Calculations on Cu5Au7 (C2/m) with r2SCAN yield a mean atoms-in-molecules (AIM) basin volume for Cu of 11.4 Å3 and a mean atoms-in-molecules (AIM) basin volume for Au of 17.8 Å3. Calculations on SrRh2Ga2 (P4/nmm) with r2SCAN yield a PDOS(E_F) of strontium 4d orbitals per eV per atom of Sr of 0.23, a PDOS(E_F) of rhodium 4d orbitals per eV per atom of Rh of 0.35, a PDOS(E_F) of gallium 4s orbitals per eV per atom of Ga of 0.055 and a PDOS(E_F) of gallium 4p orbitals per eV per atom of Ga of 0.36.